1. KSbSe2 (space group P-1): HSEsol computed smallest direct gap 2.05 eV, computed SOC-corrected band gap 2.00 eV, density 4.35 g/cm^3, formation energy with respect to competing phases 8 meV per atom